Computed values

Within DFT-r2SCAN, SrTa2O3(PO4)2 (R-3m) is found to have a strontium electric field gradient (Vzz) of -3.52 ×10²¹ V/m², a η of the EFG at Sr of 0.00, a magnitude of CQ(Sr) of 25.9 MHz, a highest-frequency Sr NQR line of 4.32 MHz, a tantalum electric field gradient (Vzz) of -8.74 ×10²¹ V/m² and a η of the EFG at Ta of 0.00. Within DFT-r2SCAN, UFeGa5 (P4/mmm, no. 123) is found to have an iron electric field gradient (Vzz) of -1.97 ×10²¹ V/m² and a η of the EFG at Fe of 0.00.